WO2(SeO3) [Cc]
functional: r²SCAN
distance to the next valence band: 0.16 eV

BaTmAuTe3 [Cmcm]
functional: r²SCAN+rVV10
distance to the next valence band: 0.11 eV

cubic SrCaAgSb [F4̄3m, #216]
functional: r²SCAN+rVV10
distance to the next valence band: 2.00 eV

cubic Rb₄PbU₃S₁₂ [Im3̄m, #229]
functional: r²SCAN+rVV10
distance to the next valence band: 0.00 eV

monoclinic Sn₁₅Os₃O₁₄ [Cm, #8]
functional: r²SCAN
distance to the next valence band: 0.00 eV

rhombohedral NaSmTe₂ [R3̄m, #166]
functional: r²SCAN+rVV10
distance to the next valence band: 0.00 eV

Ag2AsPS4 [P1]
functional: r²SCAN+rVV10
distance to the next valence band: 0.13 eV

triclinic RbSnS₃ [P1̄, #2]
functional: r²SCAN+rVV10
distance to the next valence band: 0.37 eV

Ga3AsS3 [Cm]
functional: r²SCAN
distance to the next valence band: 0.88 eV

cubic Ba₃Al₂O₅Cl₂ [I2₁3, #199]
functional: r²SCAN
distance to the next valence band: 0.00 eV

orthorhombic Rb₂GeF₄ [Cmcm, #63]
functional: r²SCAN
distance to the next valence band: 1.27 eV

orthorhombic Na₄SrCl₆ [Cmcm, #63]
functional: r²SCAN
distance to the next valence band: 0.00 eV